{"formula": "IrSbI", "sg": "P-3m1", "case": "ion: I, by: vacancy, directions: 1", "xc": "r²SCAN+rVV10 (on a learned potential's structures, which DFT didn't relax again where its forces were small, with any size correction from that potential's own relaxations)", "migration barrier for I by vacancies along the easiest path [eV]": 1.37}